tetragonal Zr₂CN in P4/mmm, #123 by r2SCAN -> unscreened plasma energy of free electrons 6.18 eV, least unscreened plasma energy over polarisations 6.05 eV, lowest plasmon 15.56 eV, plasmonic quality −ε1/ε2 at 633 nm 0.44, sunlight absorbed by an opaque piece 42 %, daylight through a 10 nm film 66 %
monoclinic FeGeP₆ in C2/m, #12 by r2SCAN -> electrons per atom (filled shells, Fe 3d) 7.1, band centre from the Fermi level (filled shells, Fe 3d) -2.25 eV, electrons per atom (filled shells, Ge 4s) 1.3, band centre from the Fermi level (filled shells, Ge 4s) -9.90 eV, electrons per atom (filled shells, Ge 4p) 2.5, band centre from the Fermi level (filled shells, Ge 4p) -5.95 eV
rhombohedral AgScTe₂ in R3̄m, #166 by HSE06 -> computed band gap 1.03 eV
monoclinic NaLi₃Ti₂O₆ in C2/m, #12 by r2SCAN -> mean Bader charge (Na) 0.86 e, mean Bader charge (Li) 0.90 e, mean Bader charge (Ti) 2.31 e, mean Bader charge (O) -1.36 e